DFT results

[r2SCAN] Cu2AsSe2S (space group Cmc2_1, no. 36): interband imaginary permittivity ε″ at 0.5 eV = 7.7, interband imaginary permittivity ε″ at 0.75 eV = 5.8, interband imaginary permittivity ε″ at 1 eV = 7.1, interband imaginary permittivity ε″ at 1.25 eV = 4.7, interband imaginary permittivity ε″ at 1.5 eV = 4.5, interband imaginary permittivity ε″ at 2 eV = 2.3
[r2SCAN+U+rVV10] MgMn(OH)2Cl2 (space group P3m1): basal-plane hole effective mass = 6.3 m_e
[r2SCAN+U] AlCrWO6 (space group P-31c, no. 163): magnetic moment = 0.00 μB per atom
[r2SCAN+U] Mn(SO4)2 (manganese disulfate) (space group R3, no. 146): electron band mass = 9.40 m_e
[r2SCAN] Sr4Pt3Cu (space group Pmm2, no. 25): lightness in the CIE L*a*b* color space = 71, a* = 0.00, CIE b* = -2, chroma C* = 2
[r2SCAN] YZnAl2 (space group Cmcm, no. 63): nearest-neighbour bond length d(Zn–Al) = 2.51 Å, nearest-neighbour bond length d(Y–Zn) = 3.04 Å
[r2SCAN] NiRh2Ir (space group I4/mmm): electronic DOS at the Fermi energy = 1.03 per eV per atom
[r2SCAN] Ta3SiN (space group Cmcm, no. 63): stiffness coefficient c11 = 395 GPa, stiffness coefficient c12 = 186 GPa, stiffness coefficient c13 = 201 GPa, stiffness coefficient c22 = 391 GPa, stiffness coefficient c23 = 170 GPa, stiffness coefficient c33 = 506 GPa
[r2SCAN] Sc2NiPt (space group P4/mmm, no. 123): reflectance at 450 nm = 31 %, reflectance at 550 nm = 39 %, reflectance at 633 nm = 51 %, reflectance at 650 nm = 53 %
[r2SCAN] TaZn2 (space group P6_3/mmc, no. 194): modulus of rigidity (G) = 105 GPa, elastic modulus = 260 GPa, lateral contraction ratio ν = 0.24, mass density = 11.9 g/cm3, bulk modulus = 168 GPa, A_U = 0.01
[r2SCAN] ZrMnNiSi2 (space group I-4m2): occupation n_4d per Zr atom = 3.2, mean energy of the filled zirconium 4d states measured from the Fermi level = -2.65 eV, occupation n_3d per Mn atom = 5.9, mean energy of the filled manganese 3d states measured from the Fermi level = -2.57 eV, occupation n_3d per Ni atom = 8.9, mean energy of the filled nickel 3d states measured from the Fermi level = -2.54 eV
[r2SCAN] Sc4AgZnAl2 (space group R-3m, no. 166): E_f = -0.41 eV per atom
[r2SCAN] Rh4Zn3Sn (space group P4/mmm, no. 123): E_f = -0.53 eV per atom
[r2SCAN+U] ZnVP2O7 (space group P2_1/c, no. 14): bulk-to-shear modulus ratio = 2.18, longitudinal speed of sound = 7.34 km/s, transverse speed of sound = 3.92 km/s, Debye sound velocity v_D = 4.37 km/s, T_Debye = 582 K, minimal lattice thermal conductivity (k_min) = 1.7 W/m·K
[r2SCAN+rVV10] C16H32Cl2Ga2N2O2 (space group P-1, no. 2): main component V_zz of the EFG tensor at N = -5.37 ×10²¹ V/m², nitrogen electric field gradient (EFG) asymmetry parameter = 0.61, N quadrupolar coupling constant C_Q (absolute value) = 2.65 MHz, highest nuclear quadrupole resonance frequency of nitrogen = 2.39 MHz, main component V_zz of the EFG tensor at Ga = -23.6 ×10²¹ V/m², gallium electric field gradient (EFG) asymmetry parameter = 0.46
[r2SCAN+rVV10] NaGdTe2 (space group R-3m, no. 166): Curie–Weiss temperature = -8.5 K